Within GGA-PBEsol, AlGaBi₂V₄O₁₆ (P1) is found to have an enthalpy of mixing ΔH_mix from the P1̄ end members GaBiV₂O₈ and AlBiV₂O₈ of 0.541 meV atom⁻¹.